DFT results

intermetallic La4RuCu (space group Cmmm) was studied in PBEsol (remark: without LO-TO splitting), where its top optical phonon equals 144 cm⁻¹. Within SevenNet-0 (machine-learned potential), ordered HgSe0.8Te0.2 (space group R3m) (-1.2% uniaxial strain along [0001]) (remark: without LO-TO splitting) is found to have a top optical phonon of 159 cm⁻¹.